DFT results

When a neutral Ge vacancy (site 4 of 4) in Sn3Si5C4Ge4 in P3m1 (48-atom cell, from the pure elements) is calculated with optB88-vdW (remark: doubtful: it includes the strain energy of another functional's geometry), the E_f is -2.30 eV.
We ran PBEsol+D3(BJ) on an ultrathin sheet of gallium monosulfide in R-3m (1L nanosheet) and found that its ionization potential (IP) is 6.28 eV. Experimentally, GaS (P63/mmc) has an ionisation energy of 6.5 eV.
When an ultrathin sheet of SnPbO2 in P4mm (1L nanosheet) is calculated with r2SCAN (remark: doubtful: it includes the strain energy of another functional's geometry), the ΔEf is -1.28 eV/atom.
We ran PET-OMAD-S (machine-learned potential) on a neutral vacancy on the arsenic sublattice in Hf3As2S3 in P-62m (24-atom supercell, referenced to the pure elements) and found that its E_f is 2.12 eV.
When the (0 0 1) surface plane of beta-cobalt metal (19.1 Å thick layer) is calculated with PET-OMat-S (machine-learned potential), the surface formation energy is 2.60 J m-2. Measurements on Co (Fm-3m) find a mean surface energy of 2.282 J/m² (high temperature, near melting point).
When the (0 1 0) surface plane of ordered Zr0.5Hf0.5O2 in Pmmn (5.3 Å thick layer) is calculated with MACE-MPA-0 (machine-learned potential), the surface formation energy is 1.58 J m-2.
We ran SevenNet-0+D3(BJ) (machine-learned potential) on Zr3PbO8 in Cmmm and found that its ΔEf is -2.75 eV/atom.
We ran PBEsol+D3(BJ) on a thin (010)-oriented layer of calcium difluoride (~7 Å thick, outermost F replaced by Cl) and found that its electron affinity χ is 2.02 eV.
When a neutral vacancy on the arsenic sublattice in SC16 gallium monoarsenide in Pa-3 (32-atom cell, As-rich growth conditions) is calculated with PET-OMAD-S (machine-learned potential), the E_f is 2.05 eV.
When an ultrathin sheet of CrTa3Te3Se5 is calculated with r2SCAN (remark: doubtful: it includes the strain energy of another functional's geometry), the ΔEf is -0.58 eV/atom.
When a neutral vacancy on the nitrogen sublattice in ordered Ta0.5Nb0.5N in P-6m2 (48-atom supercell, referenced to the pure elements) is calculated with PBE (remark: doubtful: it includes the strain energy of another functional's geometry), the E_f is 2.62 eV.
When a neutral vacancy on the magnesium sublattice in Cu3Mg3As4 in P-43m (calculated in a cell of 40 atoms) is calculated with PBE, the average outward relaxation of the first-neighbor shell around the defect is -0.170 Å and the largest displacement magnitude among host-lattice atoms is 1.104 Å.
When the (1 1 0) surface plane of titanium(III) nitride (10.4 Å thick layer) is calculated with PBE (remark: doubtful: it includes the strain energy of another functional's geometry), the surface formation energy is 2.67 J m-2.
When a thin (110)-oriented layer of disodium telluride (~8 Å thick, outermost Na replaced by Ag) is calculated with PBE, the electron affinity χ is 4.94 eV.
We ran HSE06@PBE on the (1 0 0) surface plane of Al2GaAs3 in I-4m2 (10.0 Å thick layer) and found that its computed VBM–CBM gap is 1.38 eV.
We ran HSE06 on Na3As-type trisodium antimonide and found that its computed VBM–CBM gap is 1.08 eV. Experiment gives it a band gap of 1.1 eV (hexagonal, n-type photocathode).
When a neutral vacancy on the cadmium sublattice (site 2 of 3) in ordered Cd0.75Hg0.25S in P3m1 (32-atom supercell, referenced to the pure elements) is calculated with PBE+D3 (remark: doubtful: it includes the strain energy of another functional's geometry), the E_f is 4.11 eV.
We ran LAK on an ultrathin sheet of BiSnSbTe4 in R3m (1L nanosheet) (remark: doubtful) and found that its ionization potential (IP) is 4.93 eV.
When the (1 1 0) surface plane of silicon(IV) oxide in C222_1 (13.2 Å thick layer) is calculated with r2SCAN, the electron affinity χ is 4.23 eV. When SiO2 (phase not stated) is measured, the electron affinity is 0.9 eV.
We ran HSE06@PBE on a sheet of HfSSe in P3m1 (2 layers) (remark: doubtful) and found that its electron affinity χ is 4.74 eV.
We ran PBE on a neutral lead self-interstitial in PbSiC2 in P-4m2 (32-atom supercell, referenced to the pure elements) (remark: doubtful) and found that its E_f is 7.61 eV.
We ran PBE on the (1 1 0) surface plane of ordered PdGe0.5Si0.5 in P4/mmm (4.3 Å thick layer) and found that its avg. NN distance rNN is 2.543 Å, its film thickness measured between the outermost atomic centers is 2.122 Å and its minimum atomic pair distance r_min is 2.465 Å.
When Pd5Co2Fe in Pm is calculated with LAK, the magnetic moment is 1.09 μ_B/atom.
We ran PBE0@PBE on the (1 1 0) surface plane of tetragonal silicon(IV) sulfide in I-42d (9.5 Å thick layer) and found that its computed minimum vertical band gap is 4.178 eV.